Calculated properties

N_O near the a-Al$_{2}$O$_{3}$/a-InGa$_{3}$Zn$_{2}$O$_{8}$ interface, 1.2 Å into the amorphous Al2O3 from interface 1, at a site bonded to 2 Al + 1 Ga, Fermi level at the VBM of amorphous InGa3Zn2O8, against N2 molecules and O2 molecules | HISS (remark: one site in one model; includes a wider rearrangement of the stack; not converged with the cell's size; not checked against measurements) | formation energy (q = +5): -4.78 eV
single Co atom adsorbed on the H-passivated Si(100)-2×1 surface with one H per dimer atom | r²SCAN+rVV10 (remark: the saddle lies beneath the surface) | d$_{min}$(adatom–Si) at the saddle point of the lowest-energy hopping path: 2.19 Å | adatom height at the transition state of the easiest hop, relative to the clean surface's outermost atom: -2.34 Å
amorphous 2:1:2 indium-gallium-zinc oxide, O atom (bonded to 1 In, 1 Ga and 2 Zn at 1.91 to 2.19 Å), pristine structure from quench run 6 | r²SCAN with semicore states (remark: such values missed their lab check; a learned potential made the glass) | nuclear quadrupole coupling constant C_Q of ¹⁷O: 2.01 MHz
•Ge≡Ge3 defect near the GeO$_{2}$/Ge(001) interface, 0.9 Å into the Ge from interface 1, total charge 0, reaction: Ge-H → bare Ge + H on a nearby anion | HSE06 (remark: one path at one site in one model; not checked against measurements) | forward reaction barrier: 0.65 eV | reverse barrier: 0.23 eV | reaction energy: 0.41 eV
rearranged bare-surface C54-TiSi$_{2}$(001) with 7.7 O atoms per nm² adsorbed, removal of one surface atom as TiO2(g), surface unit cell of 1.57 nm² | RPBE//r²SCAN+rVV10 (remark: not checked against measurements; a rebuilt layer, which a real surface needn't reach; an upper bound) | E$_{rem}$, lowest value among the sites found, any ligands sourced from the surface: 5.21 eV
reaction CH3* → CH2* + H* on Ni-terminated δ-Ni2Si(100) (axes b < a < c) precovered with 7.6 CH3 per nm², 1.05 nm² surface supercell | rev-vdW-DF2 (remark: the layer rearranges into a higher form than its reference, and a lower one may exist; the search may have missed a lower arrangement of the layer) | d$_{TS}$(C-H), breaking bond: 1.70 Å | TS imaginary mode frequency with a frozen slab (absolute value): 931 cm-1 | net charge on the adsorbate at the saddle point (Bader partitioning): -0.81 e | ΔZPE‡ (forward): -0.13 eV
indium phosphide (InP) (F$\bar{4}$3m, cubic), ordered alloy formed by replacing 1 out of every 8 In atoms with Cd, neutral In$_{7}$CdP$_{8}$ supercell, space group F$\bar{4}$3m, uniaxial tension along [111], all other stress components relaxed | RPBE | true stress at 15% elongation: 9.27 GPa | true stress at 17.5% elongation: 9.08 GPa
one adsorbed Pb atom on the bare (10$\bar{1}$0) surface of AlN | rev-vdW-DF2 (remark: the same calculation in r2SCAN+rVV10 missed its lab check on metal adatoms) | adatom adsorption energy E$_{ads}$ (gas-phase atom as zero, negative if bound): -2.638 eV
hydroxylated monoclinic HfO2(001), with 7.6 bridging OH per nm², surface Hf atom (bonded to 6 O, and to N of the adsorbate; 1.1 Å below the adsorbate-free surface's top heavy atom) beside intact adsorbed N2H4, coverage 0.95 per nm² | r²SCAN on r²SCAN+rVV10 geometries | ground-state Bader charge of Hf: 2.62 e | Bader charge of Hf with the core hole (hole charge included): 2.77 e
surface reaction Ir(cyclo[CCHCHCHCH])(CH$_{2}$CHCHCH$_{2}$)_ads → Ir(CH$_{2}$CHCHCH$_{2}$)_ads + cyclo[CCHCHCHCH]_ads on Ir(100) | harmonic transition-state theory on r²SCAN+rVV10//rev-vdW-DF2 (remark: the same calculation in rev-vdW-DF2 missed its lab check on barriers; an adsorbate's ring lies on the surface, and has nearly left its metal) | log10 of the rate constant of the forward reaction in s⁻¹ at 200 °C: 4.7 | log10 of the rate constant of the forward reaction in s⁻¹ at 300 °C: 6.1 | log10 of the rate constant of the forward reaction in s⁻¹ at 400 °C: 7.1
amorphous indium gallium oxide with an atomic In:Ga ratio of 3:1, O atom (bonded to 2 In and 2 Ga at 1.84 to 2.36 Å), pristine structure from quench run 6 | r²SCAN with semicore states (remark: such values missed their lab check; a learned potential made the glass) | nuclear quadrupole coupling constant C_Q of ¹⁷O: -2.63 MHz
single Ru adatom on Ta(110) with Sb in a quarter of its top layer | GGA-PBEsol (remark: not checked against measurements; the adatom is metastable, as it's lower once it enters or rearranges the surface; probably depends on the cell's size; the added element's arrangement is assumed) | exchange-mechanism migration barrier of the adatom at the surface: 0.662 eV
silicon carbodiimide nitride (Si$_{2}$CN$_{4}$) (Aea2, orthorhombic), Na incorporated on the Si sublattice | r²SCAN | nearest-neighbour distance d$_{NN}$ of Na (neighbour: N), charge -2: 2.25 Å | off-center distance of the Na dopant, charge state -2: 0.94 Å | nearest-neighbour distance d$_{NN}$ of Na (neighbour: N), charge -3: 2.23 Å | off-center distance of the Na dopant, charge state -3: 0.77 Å
ZB gallium arsenide, O–Mg defect pair (O$_\text{As}$–Mg$_\text{Ga}$), charge 0, Cs symmetry, local vibrational mode: the 3rd highest of 4, shared by the defect's Mg and O | r²SCAN | fractional contribution of the defect's magnesium atom to the kinetic energy of the mode: 0.41 | fractional contribution of the defect's oxygen atom to the kinetic energy of the mode: 0.26 | higher of the kinetic energy distribution (KED) fractions for the 2 gallium atoms 1.97 Å from the defect's oxygen: 0.11 | mode KE fraction on one Ga at 1.97 Å from defect O (lower of 2 values): 0.11 | normalized kinetic energy distribution (KED) weight in the mode for a neighboring As atom 2.60 Å away from the defect's Mg: 0.02 | angle between ⟨111⟩ and the displacement of the defect Mg atom: 2 °
(100) facet of HfF$_{4}$, ligand transfer F* + TiCl4 → Cl* + TiFCl3, which hands Cl to a top Hf atom (originally bonded to 6 F; already with 1 Cl in place of as many F), surface unit cell of 1.52 nm² | r²SCAN+rVV10 (remark: this method missed its lab check on barriers; a lower path may exist; a more strongly bound state lies off this path; the barrier may be largely the molecule's release from another site) | overall energy barrier, desorption included (largest energy rise from any state to any later state): 1.21 eV
amorphous Al$_{2}$O$_{3}$ with a surface OH density of 7.2 nm⁻², band of the symmetric Al-O stretch of OH bonded to two Al (one mode per cell), 1.1 nm² supercell | GGA-PBEsol (remark: not checked against measurements; one small patch, and a learned potential made the glass; less sure, as it couples to atoms that were held) | per-cell infrared absorption intensity for light polarized normal to the surface: 12 km/mol
solution-phase oxidation by HO$_{2}$⁻ of the Si–Si linkage in SiH(SiH$_{3}$)$_{2}$–SiH$_{3}$ (a cluster mimicking silicon, with water as solvent), 4 more waters included explicitly, 1 mol dm⁻³ etchant, oxidation proceeds stepwise | LC-ωPBE-D3(BJ)/SMD//B3LYP-D4 (remark: this method missed its lab check; the change with temperature is unreliable) | log10 of the pseudo-first-order Eyring rate constant per bond in s⁻¹ at 80 °C and 1 mol/L etchant: -0.5
GaN (P63mc), ordered alloy with Sc on 1 of 8 Ga sites, wurtzite structure, neutral Ga7ScN8 cell of symmetry P3m1, in tension along [0001], other stresses relaxed | r²SCAN | E$_{strain}$ at tensile strain ε = 1%: 1.0 meV atom⁻¹ | E$_{strain}$ at tensile strain ε = 2.5%: 6.6 meV atom⁻¹ | E$_{strain}$ at tensile strain ε = 5%: 26.3 meV atom⁻¹ | E$_{strain}$ at tensile strain ε = 7.5%: 58.1 meV atom⁻¹ | E$_{strain}$ at tensile strain ε = 10%: 100.6 meV atom⁻¹ | E$_{strain}$ at tensile strain ε = 12.5%: 150.8 meV atom⁻¹
SiH3Cl adsorbed on Ni/Si-terminated NiSi(111) precovered with 6.9 Cl per nm², 1.16 nm² cell | rev-vdW-DF2 | intra-adsorbate Si–H bond length: 1.49 Å | intra-adsorbate Si–Cl bond length: 2.07 Å
reactant complex (RC) of the protolysis Rh(CH$_{3}$O)Cl$_{2}$(g) + CH$_{3}$OH(g) → Rh(CH$_{3}$O)$_{2}$Cl(g) + HCl(g), in the singlet electronic state | PBE0-D3(BJ)//ωB97X-D3(BJ) (remark: not checked against measurements) | enthalpy relative to the separated reactants at 298 K: -76.7 kJ mol⁻¹
amorphous silicon oxycarbide with 9% C and no H (modelled as Si42C10O64), reaction Si-O + CH3OH → Si-OCH3 + H-O of one molecule with one Si-O bond, at one 1.67 Å bond picked for a low transition state, with the attacked Si bonded to 4 O, and the leaving O to 2 Si at an angle of 158° to the bond, at the transition state | r²SCAN+rVV10 (remark: the glass is a bond-switching model) | net charge on the attacked Si by Bader partitioning: 3.25 e | QTAIM charge of the leaving O atom: -1.56 e | Bader charge on the O atom of the molecule: -1.33 e | Bader charge q(H) of the transferred atom: 0.68 e
Mo(PF$_{3}$)$_{6}$ adsorbed on CO-precovered Mo(110) with 8.0 CO per nm², 1.75 nm² surface supercell | optB88-vdW//rev-vdW-DF2 (remark: the same calculation in rev-vdW-DF2 missed its lab check on clean surfaces) | surface binding energy of the adsorbate, E$_{b}$ (negative if bound): -0.86 eV | change in adsorption energy relative to the clean surface (positive = weaker binding): -0.21 eV
gaseous InMe2, name: dimethylindium | binary-encounter-Bethe (BEB) theory on G0W0 levels//ωB97X-D3(BJ) (remark: not checked against measurements) | 50 eV total electron ionisation (EI) cross-section: 11.2 Å² | 70 eV total electron ionisation (EI) cross-section: 11.7 Å² | 100 eV total electron ionisation (EI) cross-section: 11.2 Å² | 200 eV total electron ionisation (EI) cross-section: 8.93 Å² | 500 eV total electron ionisation (EI) cross-section: 5.33 Å² | 1000 eV total electron ionisation (EI) cross-section: 3.27 Å²
polar orthorhombic (Pca21) Hf$_{0.5}$Zr$_{0.5}$O$_{2}$ with Sr on 3.12% of the cation sites and compensating vacancies on 1.56% of the O sites, -2% biaxially strained (111) film, disorder represented by a single Zr$_{16}$Hf$_{15}$SrO$_{63}$ SQS, concerted polarization flip via Pbcm as the oxygens pass between cations from one side of their plane to the other | LDA (remark: the same calculation in r2SCAN+rVV10 missed its lab check; real films switch at far lower fields) | intrinsic E$_{c}$ from the steepest slope of the path (forward): 16.9 MV/cm | theoretical intrinsic coercivity from the steepest slope of the polarization-reversal path, backward: 20.4 MV/cm